compound; theory; remark; result
Fe (110)/Pb-terminated PbTiO3 (100) (tetragonal perovskite structure) interface; r2SCAN+rVV10; this method failed a lab check: a work of adhesion's change between two substrates; "work of separation 1.19 J/m²; work of adhesion (at most twice the metal's surface energy) 1.19 J/m²; contact angle 125 degrees"
P6422 TaSi2(10-10) on P63mc BeO(11-20); r2SCAN+rVV10 with HSE06 band edges; this method failed a lab check: a barrier's change between two metals on one substrate; "electron barrier 4.64 eV; hole barrier 4.95 eV"
Hf3Si2 (100) on KNO3 (11-20); r2SCAN+rVV10; -; "shortest distance across 1.80 Å; interface dipole -0.13 eV"
interface between HfSi2 and Si (110), with interfacial Au; r2SCAN; -; interface energy 1.09 J/m²